First-principles data

C54 titanium disilicide(100) slab (Fddd, #70), film thickness 6.0 Å; PBE; mean distance to the nearest neighbour: 2.492 Å; distance between the film's outermost nuclei: 4.765 Å; shortest distance between two atoms: 2.457 Å
Ti2GeO6 (C2, #5); PBE; energy of mixing from GeO2 and TiO2 in the P3121 structure: -1.061 meV/atom
Cs7RbPb2Cl12 (R32); PET-MAD-S 1.6+D3(BJ) (machine-learned potential); bulk modulus: 16 GPa
VO2 (vanadium dioxide), film with its surfaces parallel to the (100) planes, approx. thickness 11 Å, S instead of the outermost O; PBEsol; work function: 5.82 eV
InScZnO4 (R3m), neutral Zn vacancy, 49-atom cell, from the pure elements; PET-OMat-S (machine-learned potential); formation energy: 5.33 eV
TeSe (P2); r2SCAN+D3(BJ); lattice constant a: 5.482 Å; lattice constant b: 4.370 Å; lattice constant c: 7.757 Å
CuInSSe(010) slab (Cc, #9), film thickness 4.1 Å; PBE; surface energy: 0.27 J/m²
B1 aluminum nitride; PBE; highest zone-centre vibration of the computed cell: 701.1 cm⁻¹
TaC (P63/mmc), (11-20) surface, 5.6 Å film; PBE; mean distance to the nearest neighbour: 2.086 Å; distance between the film's outermost nuclei: 3.776 Å; shortest distance between two atoms: 2.082 Å
BaSrZrPbO6 (P42/mmc); MACE-MPA-0 (machine-learned potential); bulk modulus: 128 GPa
Ti3C2Ge (P63/mmc, #194), Zr_Ti center (3-fold site), 5.56% Zr doping; PBEsol; density of states within about 0.4 eV of the Fermi level: 0.301 states/eV per atom
FePtNi6 (P4/mmm, #123), neutral Fe_Ni center (next to 8 Ni and 4 Pt), supercell size: 32 atoms, reference: pure elements; PBEsol; formation energy: -0.20 eV
Mg5HgSTe3Se2 (Cm); PBEsol; mean distance from Te to its 4 nearest neighbours: 2.774 Å; mean distance from Se to its 4 nearest neighbours: 2.607 Å
TaWN2 (Pmm2, #25), neutral Vac_N center (next to 4 Ta and 2 W), supercell size: 32 atoms, reference: pure elements; r2SCAN+rVV10 (remark: doubtful: it includes the strain energy of another functional's geometry); formation energy: 2.65 eV
ilmenite-type zinc metastannate(0001) slab (R-3, #148), film thickness 9.5 Å; PBE; electron affinity: 4.85 eV
Bi2Sb4Se6Te3 (C2/m, #12), free-standing 2D crystal, 2L; PBE+D3(BJ); cleavage energy: 0.41 J/m²
α-Ga2O3 (R-3c), (0001) surface, 9.0 Å film; PBE (remark: doubtful: it includes the strain energy of another functional's geometry); surface energy: 1.02 J/m²
W3MoTe8 (Pm, #6), Bi_Te center (site 6 of 8), 6.25% Bi doping; PBE+D3(BJ); lattice constant a: 6.281 Å; lattice constant b: 3.476 Å; lattice constant c: 13.39 Å; mean distance from the doped site to its 3 nearest neighbours: 2.843 Å; change in volume per atom: -0.337 %
Al3PAsSb(010) slab (Cm, #8), film thickness 8.2 Å; HSE06@PBE; ionization energy: 5.70 eV
InGaO3, film with its surfaces parallel to the (100) planes, ~13 Å thick, indexed on the ordered crystal's axes, outermost In replaced by Al; HSE06@PBE; calculated band gap: 3.67 eV
Heusler Ni2MnSn(110) slab, film thickness 6.3 Å; r²SCAN; calculated band gap: 0.00 eV
MgCdSn2O6 (R3, #146), neutral Vac_Cd center, supercell of 40 atoms; PBEsol; mean outward shift of the defect site's first shell of neighbours: 0.079 Å; largest shift of a host atom: 0.171 Å
MgCdSe2(11-20) slab (R-3m, #166), film thickness 5.9 Å; PBEsol; work function: 4.61 eV
Si4C3Ge (Amm2, #38), As_Ge center, 1 out of 4; r²SCAN; substitution energy: -0.66 eV